Formula; Symmetry; Case; Theory; Remark; Result
zinc blende MgTe; -; (001) biaxial strain, ε = +1.6%; DFT (LDA); -; "energy difference ΔE with respect to the unstrained lattice 1.667 meV per atom; half-trace of the in-plane stress tensor (compression negative) 0.523 GPa"
InGa4P2As3; R3m; +2.4% biaxial strain in the (0001) plane; GFN1-xTB (tight binding); -; "energy difference ΔE with respect to the unstrained lattice 10.39 meV per atom; half-trace of the in-plane stress tensor (compression negative) 2.844 GPa"
rock salt CaTe; -; (110) biaxial strain, ε = +4.5%; MACE-MPA-0+D3(BJ) (machine-learned potential); -; "energy difference ΔE with respect to the unstrained lattice 30.12 meV per atom; half-trace of the in-plane stress tensor (compression negative) 3.189 GPa"
TaNaLi2S4; P-42m; +4.5% biaxial strain parallel to (001), zero out-of-plane strain; MACE-MPA-0 (machine-learned potential); -; "energy difference ΔE with respect to the unstrained lattice 14.68 meV per atom; half-trace of the in-plane stress tensor (compression negative) 1.567 GPa"
ScLuLa6O2; Fm-3m; (001) biaxial strain, ε = -1%; MACE-MPA-0 (machine-learned potential); -; "energy difference ΔE with respect to the unstrained lattice 1.372 meV per atom; half-trace of the in-plane stress tensor (compression negative) -0.814 GPa"
YSi2; P6/mmm; +1.2% uniaxial strain along [1-100]; HISS; doubtful; energy difference ΔE with respect to the unstrained lattice -0.296 meV per atom
w-BN; P63mc; +2.25% shear strain between [1-100] and [11-20]; DFT-PBEsol; -; "energy difference ΔE with respect to the unstrained lattice 3.755 meV per atom; shear stress 9.099 GPa"
ZrSe2I2; C2/m; (001) biaxial strain, ε = -1%; r²SCAN+D3(BJ)-ATM; -; "energy difference ΔE with respect to the unstrained lattice 1.437 meV per atom; half-trace of the in-plane stress tensor (compression negative) -0.711 GPa"
SnCu2Te3; Imm2; (010) biaxial strain, ε = +1%; DFT-HSE06; -; "energy difference ΔE with respect to the unstrained lattice 1.709 meV per atom; half-trace of the in-plane stress tensor (compression negative) 0.929 GPa"
TlZnCsF4; I4mm; +3% axial strain along [001] at fixed cross-section; r²SCAN+SOC; -; "energy difference ΔE with respect to the unstrained lattice 1.970 meV per atom; uniaxial normal stress (compression negative) 1.071 GPa"
stannite HgCu2SiTe4; -; (110) biaxial strain, ε = +1%; DFT-PBEsol; -; "energy difference ΔE with respect to the unstrained lattice 1.587 meV per atom; half-trace of the in-plane stress tensor (compression negative) 0.940 GPa"
Sn4SSeTe2; R3m; (11-20) biaxial strain, ε = +3.6%; DFT-r2SCAN; doubtful: the cells may differ in a second way, such as a distortion that only some of them made, so their differences needn't come from the stated change; energy difference ΔE with respect to the unstrained lattice 13.02 meV per atom